{"formula": "CrPO4", "sg": "Pnma", "xc": "r2SCAN+U", "G [GPa]": 70.6, "elastic modulus (E) [GPa]": 168, "Poisson's ratio": 0.19, "mass density [g/cm3]": 3.80, "modulus of hydrostatic compression [GPa]": 89.8, "elastic anisotropy (universal index)": 0.08}
{"formula": "MnPtZn₂", "sg": "#139", "xc": "r²SCAN", "G [GPa]": 61.3, "elastic modulus (E) [GPa]": 161, "Poisson's ratio": 0.32, "mass density [g/cm3]": 11.1, "modulus of hydrostatic compression [GPa]": 145, "elastic anisotropy (universal index)": 0.99}
{"formula": "Ta₃WMn₄", "sg": "#47", "xc": "r²SCAN", "G [GPa]": 133, "elastic modulus (E) [GPa]": 343, "Poisson's ratio": 0.29, "mass density [g/cm3]": 14.2, "modulus of hydrostatic compression [GPa]": 268, "elastic anisotropy (universal index)": 0.32}
{"formula": "Sc₈Ni₂Ir", "sg": "#12", "xc": "r²SCAN", "G [GPa]": 34.4, "elastic modulus (E) [GPa]": 91.1, "Poisson's ratio": 0.32, "mass density [g/cm3]": 5.13, "modulus of hydrostatic compression [GPa]": 86.5, "elastic anisotropy (universal index)": 0.18}
{"formula": "TaW2", "sg": "Fmmm", "xc": "r²SCAN", "G [GPa]": 111, "elastic modulus (E) [GPa]": 295, "Poisson's ratio": 0.32, "mass density [g/cm3]": 18.4, "modulus of hydrostatic compression [GPa]": 278, "elastic anisotropy (universal index)": 0.17}
{"formula": "Ba₂Ga", "sg": "#139", "xc": "r2SCAN+rVV10", "G [GPa]": 9.6, "elastic modulus (E) [GPa]": 23.9, "Poisson's ratio": 0.24, "mass density [g/cm3]": 4.47, "modulus of hydrostatic compression [GPa]": 14.0, "elastic anisotropy (universal index)": 1.3}
{"formula": "Hf3Rh2Pd", "sg": "P4/mmm", "xc": "r²SCAN", "G [GPa]": 24.8, "elastic modulus (E) [GPa]": 71.2, "Poisson's ratio": 0.43, "mass density [g/cm3]": 13.4, "modulus of hydrostatic compression [GPa]": 179, "elastic anisotropy (universal index)": 10}
{"formula": "CrNb₂O₆", "sg": "#15", "xc": "r2SCAN+U", "G [GPa]": 32.3, "elastic modulus (E) [GPa]": 88.5, "Poisson's ratio": 0.37, "mass density [g/cm3]": 4.70, "modulus of hydrostatic compression [GPa]": 108, "elastic anisotropy (universal index)": 13}